Calculated properties

tetragonal BaAg3In (space group I4mm, No. 107) was studied in r2SCAN+SOC, where its mean atomic volume equals 26.2 Å³/atom.
rhombohedral MgPb3SnS5 (space group R3m, No. 160) was studied in r2SCAN, where its lowest zone-center optical phonon frequency (negative if imaginary) equals 30.90 1/cm.
monoclinic ZnInGa3 (space group Cm, No. 8) was studied in r2SCAN, where its lowest zone-center optical phonon frequency (negative if imaginary) equals 32.28 1/cm.
Within PET-MAD-S 1.6 (machine-learned potential), Ag3Au3H4F2 (space group Cm) is found to have a mean atomic volume of 13.5 Å³/atom.